Calculated properties

crystal, space group, functional, result
Cr1 F6 Fe1, R-3, DFT (PBE), formation energy -2.43 eV per atom
ZrMoSi, Pnma, r2SCAN meta-GGA, shear modulus 107 GPa; Young's modulus 270 GPa